Calculated properties

Calculations on cubic MgRh2Si (space group Fm-3m, #225) with PET-OMAD-S (machine-learned potential) yield a volume of 13.1 Å³ per atom.
Calculations on hexagonal HfS (space group P63/mmc, #194) with HSE06 yield a volume of 16.8 Å³ per atom.
Calculations on cubic Na3TeF (space group Pm-3m, #221) (at 4 GPa) with HSE06 yield a calculated smallest direct gap of 4.029 eV.
Calculations on cubic Cs2LiIrCl6 (space group Fm-3m, #225) with HSE06 yield a bulk modulus of 22 GPa.
With HSE06, we obtain for tetragonal Sr2MnO2Cl2 (space group I4/mmm, #139) (+0.8% uniaxial strain along [001]) a calculated band gap of 1.35 eV.
With AM05, we obtain for Pb2GeSi7 (space group R3m) a calculated band gap of 0.00 eV.
Calculations on tetragonal Rh4Co (space group I4/m, #87) with HSE06 yield a net moment of 0.84 μB per atom.
With HSE06, we obtain for tetragonal ZrVSi (space group P4/nmm, #129) a calculated band gap of 0.00 eV.
Calculations on orthorhombic CaNiSe2 (space group Cmcm, #63) with HSE06 yield a volume of 23.2 Å³ per atom.
Calculations on trigonal HfSeTe (space group P3m1, #156) with HSE06 yield a calculated band gap of 0.29 eV.
With HSE06, we obtain for trigonal Mg3STe2 (space group P-3m1, #164) (+2% biaxial strain in the (10-10) plane) (remark: without LO-TO splitting) a top optical phonon of 303 cm⁻¹.
Calculations on tetragonal TiPtAg (space group P4/nmm, #129) with HISS yield a calculated band gap of 0.00 eV.
With r2SCAN, we obtain for monoclinic Ti7MnGe4 (space group C2/m, #12) (-0.8% biaxial strain in the (001) plane) a density of states within about 0.4 eV of the Fermi level of 0.684 states/eV per atom, an energy relative to the unstrained cell of 2.208 meV/atom and a mean in-plane stress, positive in tension of -2.970 GPa.
Calculations on orthorhombic HfAl2 (space group Cmmm, #65) with HSE06 yield a density of states within about 0.2 eV of the Fermi level of 0.248 states/eV per atom, a shear modulus (Hill average) of 86.08 GPa, a Young's modulus (Hill average) of 206.0 GPa, a Poisson's ratio (Hill average) of 0.196, a longitudinal speed of sound in a polycrystal of 5.582 km/s and a transverse speed of sound in a polycrystal of 3.431 km/s.
Calculations on Sc5Pd (space group C2/m) with r2SCAN yield a density of 4.077 g/cm³, a mean distance to the nearest neighbour of 2.874 Å, a lattice constant a of 11.18 Å, a lattice constant b of 3.404 Å, a lattice constant c of 7.609 Å and a β of the conventional cell of 111.3 °.
With r2SCAN, we obtain for tetragonal TaZnAl2 (space group I-4m2, #119) an energy of formation of -0.22 eV per atom.